First-principles data

wurtzite AlN (P63mc), Sb on N's site, charge +3, spin 3/2, about C3v symmetry, nucleus: N with 4 Al at 1.87 to 1.93 Å, 2.93 Å from the atom with the most spin, mean of 3 alike
functional: DD-PBE0 on HSE06 geometries
remark: the ground state is unsure
isotropic ¹⁴N hfcc: 6.40 MHz
¹⁴N anisotropic hyperfine constant b (A∥ = a + 2b): 2.41 MHz
¹⁴N NQCC: -0.49 MHz
∫(ρ↑ − ρ↓) dV over the atom's Voronoi cell: 0.138 electrons